Simulation summary

gas-phase dissociative ionization e⁻ + Ru(NMe2)2 → Ru(NMe2) + NMe2⁺ + 2 e⁻ by B2GP-PLYP-D3(BJ)//ωB97X-D3(BJ) (remark: not checked against measurements; a ground state's spin is unsure; the ion is taken intact, though it has a lower isomer) => Eth (thermochemical, 0 K) 11.83 eV
dissociative electron ionisation of an isolated AlH(NCO) molecule into Al(NCO)⁺, atomic hydrogen and 2 outgoing electrons by r2SCAN-D4//ωB97X-D3(BJ) (remark: not checked against measurements) => Eth (thermochemical, 0 K) 10.66 eV
gas-phase dissociative ionization e⁻ + ZnMe(OSiH3) → ZnMe⁺ + SiH3O + 2 e⁻ by r2SCAN-D4//ωB97X-D3(BJ) (remark: not checked against measurements) => Eth (thermochemical, 0 K) 11.94 eV
the gas-phase ion-pair formation e⁻ + SnBr → Sn⁺ + Br⁻ + e⁻ by PBE0-D3(BJ)//ωB97X-D3(BJ) (remark: not checked against measurements) => Eth (thermochemical, 0 K) 7.30 eV
electron-induced heterolytic cleavage PClBr2 → PBr2⁺ + Cl⁻ in the gas phase by B2GP-PLYP-D3(BJ)//ωB97X-D3(BJ) (remark: not checked against measurements) => Eth (thermochemical, 0 K) 8.02 eV
gas-phase DEA reaction MoFCl + e⁻ → MoF⁻ + Cl by r2SCAN-D4//ωB97X-D3(BJ) (remark: not checked against measurements; a ground state's spin is unsure) => Eth (thermochemical, 0 K) 3.46 eV
the gas-phase dissociative ionization e⁻ + MoClI → MoCl + I⁺ + 2 e⁻ by CCSD(T)//ωB97X-D3(BJ) (remark: not checked against measurements; includes a large, rough spin-orbit shift) => Eth (thermochemical, 0 K) 12.88 eV
electron-induced heterolytic cleavage WH5 → WH4⁺ + H⁻ in the gas phase by PBE0-D3(BJ)//ωB97X-D3(BJ) (remark: not checked against measurements) => Eth (thermochemical, 0 K) 10.63 eV
the gas-phase dissociative ionization e⁻ + AlCl(NCO) → Al(NCO) + Cl⁺ + 2 e⁻ by PBE0-D3(BJ)//ωB97X-D3(BJ) (remark: not checked against measurements) => Eth (thermochemical, 0 K) 16.14 eV
the gas-phase dissociative ionization e⁻ + SiF2(OiPr) → SiF(OiPr) + F⁺ + 2 e⁻ by PBE0-D3(BJ)//ωB97X-D3(BJ) (remark: not checked against measurements) => Eth (thermochemical, 0 K) 21.94 eV
gas-phase dissociative electron attachment e⁻ + CuCp(NMe3) → CuCp⁻ + NMe3 by B2GP-PLYP-D3(BJ)//ωB97X-D3(BJ) (remark: not checked against measurements; a structure keeps a stray imaginary mode) => Eth (thermochemical, 0 K) 0.88 eV
the gas-phase dissociative ionization e⁻ + InMePh → InPh + CH3⁺ + 2 e⁻ by CCSD(T)//ωB97X-D3(BJ) (remark: not checked against measurements) => Eth (thermochemical, 0 K) 10.83 eV
gas-phase dissociative ionization e⁻ + MeOCH2CH2OMe → CH3OCHCH2OCH3 + H⁺ + 2 e⁻, parent molecule: 1,2-dimethoxyethane by B2GP-PLYP-D3(BJ)//ωB97X-D3(BJ) (remark: this method's mean absolute error is over its lab check's limit) => Eth (thermochemical, 0 K) 17.49 eV
gas-phase dissociative ionization e⁻ + ZnF(acac) → ZnF⁺ + acac + 2 e⁻, acac: acetylacetonato by ωB97M-V//ωB97X-D3(BJ) (remark: not checked against measurements) => Eth (thermochemical, 0 K) 13.45 eV
dissociation of an isolated SnBrI molecule into SnBr and I⁻ upon capture of a free electron by r2SCAN-D4//ωB97X-D3(BJ) (remark: not checked against measurements) => Eth (thermochemical, 0 K) -0.28 eV
gas-phase dissociative ionization e⁻ + AlMe2(dmae) → AlMe2⁺ + dmae + 2 e⁻, dmae: 2-dimethylaminoethoxo by B2GP-PLYP-D3(BJ)//ωB97X-D3(BJ) (remark: not checked against measurements) => Eth (thermochemical, 0 K) 12.09 eV